Q: What does DFT-LDA give for silicon replacing germanium (SiGe) (site 1 of 2) in tetragonal La<sub>8</sub>Ge<sub>5</sub>Bi (space group No. 82) (1 of 10 replaced)?
A: The density of states within about 0.4 eV of the Fermi energy is 0.624 states/eV per atom.

Q: What does rVV10 give for monoclinic Ca<sub>3</sub>SrS<sub>2</sub>Cl<sub>4</sub> (space group No. 6)?
A: The effective mass of electrons is 0.75 m₀.

Task: estimate the r2SCAN meta-GGA result for the (110) surface of Sr3Au2Ga4 (space group C2/m) (8.3 Å film).
Answer: density of states within about 0.2 eV of the Fermi energy 0.582 states/eV per atom

Q: What does GGA-PBEsol give for orthorhombic Pt<sub>3</sub>RhV<sub>2</sub> (space group No. 25)?
A: The lowest optical phonon frequency at Γ (imaginary shown as negative) is 67.39 1/cm.

Task: estimate the r2SCAN meta-GGA result for thallium replacing lead (TlPb) in cotunnite (PbCl<sub>2</sub>) (1 of 8 replaced).
Answer: net spin magnetization integrated over the cell 1 μ_B and maximum atom-resolved spin moment 0.273 μ_B

Task: estimate the vdW-DF3-opt2 result for rhombohedral Nb<sub>2</sub>Ti<sub>2</sub>C<sub>3</sub>N (space group No. 166).
Answer: density of states within about 0.2 eV of the Fermi energy 0.344 states/eV per atom

Q: What does vdW-DF give for a neutral zinc interstitial (Zn<sub>i</sub>) in orthorhombic Zn<sub>3</sub>Sr<sub>4</sub>Ge (space group No. 25) (supercell of 32 atoms)?
A: The density of states within about 0.4 eV of the Fermi energy is 0.695 states/eV per atom.

Task: estimate the HISS result for a (100)-cut slab of Pt<sub>4</sub>Rh<sub>4</sub>Ru (slab thickness of about 8 Å, indexed in the ordered cell, Pt atoms nearest the surface replaced with Ni).
Answer: density of states within about 0.2 eV of the Fermi energy 0.700 states/eV per atom

Task: estimate the PBEsol+DMFT result for a neutral Pd vacancy (site 3 of 4) in Ta2VPd9 (space group P4/mmm) (24-atom cell) (remark: not the ground state).
Answer: highest long-lived on-site d-electron moment in the paramagnetic (PM) phase 3.147 μ_B and max. instantaneous d moment 3.330 μ_B

Task: estimate the r2SCAN meta-GGA result for a neutral cadmium-site vacancy (VCd) (site 3 of 4) in rhombohedral ZnCd<sub>4</sub>Mg<sub>2</sub>Se<sub>7</sub> (space group No. 160) (pure-element reservoirs, 42-atom supercell).
Answer: formation energy 3.79 eV

Task: estimate the r²SCAN+D3(BJ) result for zirconium replacing tin (ZrSn) (site 1 of 2) in rhombohedral SnS<sub>2</sub> (space group No. 166) (1 of 12 replaced).
Answer: lattice parameter a 3.664 Å, mean distance between the dopant and its 6 nearest neighbours 2.583 Å and change in cell volume per atom 0.168 %

Q: What does r²SCAN+SOC give for neutral carbon on the silicon site (CSi) (site 1 of 2) in trigonal MoTiSiC<sub>3</sub> (space group No. 156) (pure-element reservoirs, 48-atom supercell) (remark: doubtful: it includes the strain energy of another functional's geometry)?
A: The formation energy is 5.12 eV.

Task: estimate the HISS+SOC result for a 2D form of rhombohedral Pt<sub>2</sub>HfS<sub>6</sub> (space group No. 148) (1L).
Answer: CBM depth below vacuum 4.30 eV

Q: What does DFT-LDA give for the (010) surface of RhCoCuAl3 (space group Amm2) (10.4 Å film) (remark: doubtful: it includes the strain energy of another functional's geometry)?
A: The surface energy γ is 1.97 J/m².

Task: estimate the r2SCAN meta-GGA result for the (10-10) surface of rhombohedral Al<sub>2</sub>Co<sub>3</sub>Mo<sub>3</sub> (space group No. 155) (film thickness 10.0 Å).
Answer: surface energy γ 2.37 J/m²

Q: What does r2SCAN meta-GGA give for bismuth replacing niobium (BiNb) in rhombohedral NbKO<sub>3</sub> (space group No. 160) (1 of 7 replaced)?
A: The lattice parameter a is 5.701 Å, the unit cell dimension c is 6.996 Å, the mean distance between the dopant and its 6 nearest neighbours is 2.091 Å and the change in cell volume per atom is 0.902 %.